Calculated properties

[RPBE ΔSCF on r²SCAN+rVV10 geometries] adsorbate-free Pt (111) facet, C atom (bonded to 3 H and Si; one of 2 alike) of intact adsorbed SiMe2(NMe2)2, θ = 0.94 nm⁻² (remark: its lab check passed, but had no case like this): core-level C 1s binding energy (from the Fermi level, calibrated to one measured line) = 284.23 eV
[HSE06 ΔSCF on r²SCAN+rVV10 geometries] adsorbate-free Ge(100) with buckled Ge-Ge dimers in a p(2×2) arrangement, C atom (bonded to 2 H, C and S) of intact adsorbed BuSH, θ = 0.78 nm⁻² (remark: its lab check passed, but had no case like this; less sure, as electrons probably drifted into a level that the hole pulls down): core-level C 1s binding energy (from the vacuum level of the adsorbate-free surface, calibrated to one measured line) = 290.41 eV
[PBEsol ΔSCF on r²SCAN+rVV10 geometries] pristine monoclinic HfO2(001), C atom (bonded to 3 H and C; 1.9 Å above the adsorbate-free surface's top heavy atom) of intact adsorbed AlEt3, θ = 0.95 nm⁻² (remark: its lab check passed, but had no case like this; the surface is metastable, as it has a lower form; at best metastable, as a reacted form is lower): core-level C 1s binding energy (from the vacuum level of the adsorbate-free surface, calibrated to one measured line) = 290.28 eV
[HSE06 ΔSCF on r²SCAN+rVV10 geometries] monoclinic ZrO2(-111) hydroxylated to 4.5 bridged OH groups/nm², C atom (bonded to 3 H and N; C-N 1.47 Å; one of 3 alike) of intact adsorbed Zr(NEtMe)4, θ = 0.75 nm⁻² (remark: its lab check passed, but had no case like this; a bond of the surface opens): core-level C 1s binding energy (from the vacuum level of the adsorbate-free surface, calibrated to one measured line) = 289.66 eV
[HSE06 ΔSCF on r²SCAN+rVV10 geometries] H-terminated Si(100)-(2×1) (one H per dimer atom), C atom (in C4H10O2Sb; bonded to 2 H, O and C; one of 2 alike) of the adsorbed product of the step Si-H* + Sb(OEt)3 → Si-Sb(OEt)2* + EtOH, θ = 0.85 nm⁻² (remark: its lab check passed, but had no case like this; the product may have lower forms; less sure, as electrons probably drifted into a level that the hole pulls down): core-level C 1s binding energy (from the vacuum level of the adsorbate-free surface, calibrated to one measured line) = 290.53 eV
[PBEsol ΔSCF on r²SCAN+rVV10 geometries] adsorbate-free Rh (111) facet, C atom (in CH3; bonded to 3 H, and to 2 Rh of the surface) of the adsorbed product of the step OMe* → O* + CH3* (earlier: OMe is adsorbed alone), θ = 1.01 nm⁻² (remark: the product may have lower forms): core-level C 1s binding energy (from the Fermi level, calibrated to one measured line) = 283.56 eV
[r²SCAN ΔSCF on r²SCAN+rVV10 geometries] 0.25 ML O(hcp)/Ru(0001)-(2×2), C atom (in C13H17HfO; bonded to 3 C and Hf; one of 2 alike) of reacted Hf(MeCp)2Me(OMe) (split into C13H17HfO (on O) and CH3 (on Ru)), θ = 0.57 nm⁻² (remark: its lab check passed, but had no case like this; other products may be lower): core-level C 1s binding energy (from the Fermi level, calibrated to one measured line) = 284.74 eV
[RPBE ΔSCF on r²SCAN+rVV10 geometries] adsorbate-free Al (111) facet, C atom (bonded to 3 H and N; one of 6 alike) of intact adsorbed ZrCp(NMe2)3, θ = 0.91 nm⁻² (remark: its lab check passed, but had no case like this; partly dissociated, with a bond stretched by over 18%; the hole is probably overscreened in this small cell): core-level C 1s binding energy (from the Fermi level, calibrated to one measured line) = 285.71 eV
[PBEsol ΔSCF on r²SCAN+rVV10 geometries] (101) facet of SiO2 in the α-cristobalite phase capped with 4.9 OCH3 per nm², surface C atom (bonded to 3 H, and to N of the adsorbate; 2.1 Å above the adsorbate-free surface's top heavy atom) beside reacted SiMe3(NMe2) (split into C3H9Si (on O) and C3H9N (with CH3 from the slab, with no bond to the surface)), θ = 0.61 nm⁻² (remark: its lab check passed, but had no case like this; other products may be lower): core-level C 1s binding energy (from the vacuum level of the adsorbate-free surface, calibrated to one measured line) = 290.31 eV
[PBEsol ΔSCF on r²SCAN+rVV10 geometries] hydroxylated bixbyite In2O3(111), with 3.4 bridging OH per nm², C atom (in C2H3O2; bonded to 2 O and C) of reacted acetic acid (split into C2H3O2 (on In) and H (on O)), coverage 0.56 per nm² (remark: other products may be lower; less sure, as electrons probably drifted into a level that the hole pulls down): core-level C 1s binding energy (from the vacuum level of the adsorbate-free surface, calibrated to one measured line) = 292.87 eV
[PBEsol ΔSCF on r²SCAN+rVV10 geometries] bare θ-TaN(0001), ending in Ta, C atom (in C3H7O; bonded to H, O and 2 C) of reacted iPrOH (split into C3H7O (on Ta) and H (on Ta)), θ = 1.12 nm⁻² (remark: its lab check passed, but had no case like this; the surface is metastable, as it has a lower form; other products may be lower): core-level C 1s binding energy (from the Fermi level, calibrated to one measured line) = 286.55 eV
[r²SCAN ΔSCF on r²SCAN+rVV10 geometries] a-Si3N4 terminated by F (4.3 nm⁻²) and NH (4.3 nm⁻²), C atom (in CO; bonded to O, and to N and Si of the surface) of reacted CO (inserted into a surface Si-N bond), θ = 0.86 nm⁻² (remark: its lab check passed, but had no case like this; one small patch, and a learned potential made the glass; the surface is metastable, as it has a lower form; other products may be lower; less sure, as electrons probably drifted into a level that the hole pulls down): core-level C 1s binding energy (from the vacuum level of the adsorbate-free surface, calibrated to one measured line) = 291.82 eV
[HSE06 ΔSCF on r²SCAN+rVV10 geometries] bare 4H-SiC(11-20), surface C atom (bonded to 3 Si, and to C of the adsorbate; 0.1 Å above the adsorbate-free surface's top heavy atom) beside intact adsorbed pyridine, coverage 0.93 per nm²: core-level C 1s binding energy (from the vacuum level of the adsorbate-free surface, calibrated to one measured line) = 289.24 eV, core-level C 1s binding-energy shift (relative to the substrate's own line) = 1.34 eV
[r²SCAN ΔSCF on r²SCAN+rVV10 geometries] adsorbate-free Co (0001) facet, C atom (in C2H5; bonded to 3 H and C, and to Co of the surface) of the adsorbed product of the step ZnEt* → Zn* + Et* (earlier: ZnEt2 dissociates at its bond to Et), θ = 1.19 nm⁻² (remark: its lab check passed, but had no case like this; the product may have lower forms): core-level C 1s binding energy (from the Fermi level, calibrated to one measured line) = 284.80 eV
[r²SCAN ΔSCF on r²SCAN+rVV10 geometries] AlN(10-10) slab with each top Al terminated by a single NH2 and each top N by a single H, C atom (in C5H5Mg; bonded to H, 2 C and Mg; one of 3 alike) of the adsorbed product of the step N-H* + MgCp2 → N-Mg(C5H5)* + CpH, θ = 1.08 nm⁻² (remark: its lab check passed, but had no case like this; the product may have lower forms): core-level C 1s binding energy (from the vacuum level of the adsorbate-free surface, calibrated to one measured line) = 288.51 eV
[LAK ΔSCF on r²SCAN geometries] monoclinic ZrO2(010) between TiN(001) electrodes with 5.5 more O per nm², added C atom (bonded to 2 O at 1.27 to 1.30 Å and 1 N at 1.32 Å; 1.3 Å outside the electrode's outer plane) at interstitial C (1.3 Å outside the electrode's outer plane) in a stack (remark: atoms' shifts narrowly missed their lab check; one small model of the interface; the oxide's binding energies are probably too high): core-level C 1s binding energy (from the Fermi level, calibrated to one measured line) = 288.20 eV
[RPBE ΔSCF on r²SCAN+rVV10 geometries] bare Cu(111), C atom (in a molecule with no bond to the surface; bonded to H and 2 C; one of 6 alike) of intact adsorbed benzene, coverage 1.14 per nm² (remark: its lab check passed, but had no case like this; a charge-transfer final state, so the main line may lie higher): core-level C 1s binding energy (from the Fermi level, calibrated to one measured line) = 284.40 eV
[r²SCAN ΔSCF on r²SCAN+rVV10 geometries] adsorbate-free Mo (110) facet, C atom (bonded to O and S, and to 2 Mo of the surface) of intact adsorbed COS, θ = 0.89 nm⁻² (remark: its lab check passed, but had no case like this; partly dissociated, with a bond stretched by over 18%; at best metastable, as a reacted form is lower): core-level C 1s binding energy (from the Fermi level, calibrated to one measured line) = 284.83 eV
[RPBE ΔSCF on r²SCAN+rVV10 geometries] TiN(111) with a full NH adlayer extending the nitrogen sublattice, C atom (in C6H18N3Ti; bonded to 3 H and N; one of 2 alike) of the adsorbed product of the step N-Ti(NEtMe)3* + NH3 → N-Ti(NH2)(NEtMe)2* + HNEtMe (earlier: Ti(NEtMe)4 binds at N-H and loses NEtMe as HNEtMe), θ = 1.08 nm⁻² (remark: its lab check passed, but had no case like this; an idealized termination; the product may have lower forms; the hole is probably overscreened in this small cell): core-level C 1s binding energy (from the Fermi level, calibrated to one measured line) = 285.82 eV
[PBEsol ΔSCF on r²SCAN+rVV10 geometries] hydroxylated α-Al2O3 (0001) facet with bridge-bonded OH at a surface concentration of 15.3/nm², C atom (in a molecule with no bond to the surface; bonded to 3 H and C) of intact adsorbed BuNH2, θ = 0.73 nm⁻²: core-level C 1s binding energy (from the vacuum level of the adsorbate-free surface, calibrated to one measured line) = 289.70 eV
[HSE06 ΔSCF on r²SCAN+rVV10 geometries] pristine GaAs (110) facet, C atom (bonded to 3 H and N; C-N 1.47 Å; one of 2 alike) of intact adsorbed Sn(NMe2)4, θ = 0.74 nm⁻² (remark: its lab check passed, but had no case like this; partly dissociated, with a bond stretched by over 18%): core-level C 1s binding energy (from the vacuum level of the adsorbate-free surface, calibrated to one measured line) = 290.08 eV
[HSE06 ΔSCF on r²SCAN+rVV10 geometries] bare anatase TiO2(101), C atom (bonded to 3 H and Al; C-Al 1.97 Å) of intact adsorbed AlMe2Cl, coverage 0.86 per nm² (remark: its lab check passed, but had no case like this): core-level C 1s binding energy (from the vacuum level of the adsorbate-free surface, calibrated to one measured line) = 288.39 eV
[PBEsol ΔSCF on r²SCAN+rVV10 geometries] amorphous Ta2O5 with a surface OH density of 4.7 nm⁻², C atom (in C8H19N2Ta; bonded to 2 H, N and C; C-N 1.47 Å, C-C 1.52 Å) of the adsorbed product of the step O-H* + O-Ta(NtBu)(NEt2)2* → (O)2Ta(NtBu)(NEt2)* + HNEt2 (earlier: Ta(NtBu)(NEt2)3 binds at O-H and loses NEt2 as HNEt2), θ = 0.79 nm⁻² (remark: its lab check passed, but had no case like this; one small patch, and a learned potential made the glass; the surface is metastable, as it has a lower form; the product may have lower forms): core-level C 1s binding energy (from the vacuum level of the adsorbate-free surface, calibrated to one measured line) = 290.02 eV
[PBEsol ΔSCF on r²SCAN+rVV10 geometries] bare Ag(111), C atom (in C2H6Al; bonded to 3 H and Al; one of 2 alike) of the adsorbed product of the step AlMe3 → AlMe2* + Me*, coverage 0.87 per nm² (remark: its lab check passed, but had no case like this; the product may have lower forms): core-level C 1s binding energy (from the Fermi level, calibrated to one measured line) = 283.25 eV